First-principles data

Task: estimate the DD-r2SCANH result for rhombohedral BiAlO3 (+1% biaxial strain in the (11-20) plane).
Answer: calculated electronic band gap 4.78 eV

Task: estimate the HSE result for LuGa2Al4P7 (Imm2).
Answer: calculated electronic band gap 1.74 eV

Task: estimate the rVV10 result for C8H12P4 (No. 2).
Answer: calculated electronic band gap 2.02 eV

Q: What does r²SCAN give for Fe2Ni7 (No. 189) (+2.4% biaxial strain in the (10-10) plane)?
A: The calculated electronic band gap is 0.00 eV.

Task: estimate the PBEsol+DMFT result for NaRuO3 (P21/m).
Answer: calculated electronic band gap 0.00 eV

Task: estimate the r²SCAN result for ScPd4ZnGa2 (I-4m2).
Answer: calculated electronic band gap 0.00 eV

Q: What does PBEsol+DMFT give for Cu3Co (No. 71)?
A: The calculated electronic band gap is 0.00 eV.

Task: estimate the PBEsol+DMFT result for Co2Cu3In5 (No. 156) (at 12 GPa).
Answer: calculated electronic band gap 0.00 eV

Q: What does TM give for NiCu5 (No. 10)?
A: The calculated electronic band gap is 0.00 eV.

Task: estimate the rev-vdW-DF2 result for FeTeCl7 (No. 1) (at 4 GPa).
Answer: calculated electronic band gap 0.85 eV

Q: What does MN15-L give for AlBNP (No. 12) (at 10 GPa)?
A: The calculated electronic band gap is 1.53 eV.

Q: What does HSE give for C5FeS5 (No. 15) (at 2 GPa)?
A: The calculated electronic band gap is 2.41 eV.

Q: What does GGA-PBEsol give for Mg4Ag2Au4InPb (No. 10)?
A: The calculated electronic band gap is 0.00 eV.

Task: estimate the HSE result for CdMgTiSe4 (No. 82).
Answer: calculated electronic band gap 2.05 eV

Task: estimate the mBEEF result for Pb2SnZnTe4 (No. 123) (at 8 GPa).
Answer: calculated electronic band gap 0.00 eV

Task: estimate the GGA-PBEsol result for Ca2Ni4AgBi3 (No. 115).
Answer: calculated electronic band gap 0.00 eV

Q: What does rVV10 give for CClF3 (No. 36) (at 2 GPa)?
A: The calculated electronic band gap is 6.28 eV.

Q: What does HSE give for Fe2CoNiGe8 (Immm) (+1.6% biaxial strain in the (010) plane)?
A: The calculated electronic band gap is 0.00 eV.

Task: estimate the HSE result for ZnSe (No. 217).
Answer: calculated electronic band gap 2.74 eV
When ZnSe (F-43m) is measured, the band gap is 2.7 eV (bulk).

Task: estimate the HSE result for Ir3Rh3Pt2Al8 (Fmm2) (Fmm2 order with 57% unlike pairs).
Answer: calculated electronic band gap 0.00 eV

Q: What does HSE give for NpPd2Si2 (No. 139) (+3.6% biaxial strain in the (110) plane) (remark: not the ground state)?
A: The calculated electronic band gap is 0.00 eV.

Q: What does rev-vdW-DF2 give for Hf2ZrSe4Te2 (No. 8) (on the lattice of Hf2TiSe4Te2)?
A: The calculated electronic band gap is 0.00 eV.

Q: What does DFT-LDA give for MoCr4Al (F-43m) (+1.5% uniaxial strain along [110], other dimensions held)?
A: The calculated electronic band gap is 0.00 eV.

Task: estimate the HSE06+D3 result for C6H6IP (No. 11) (at 1 GPa).
Answer: calculated electronic band gap 3.38 eV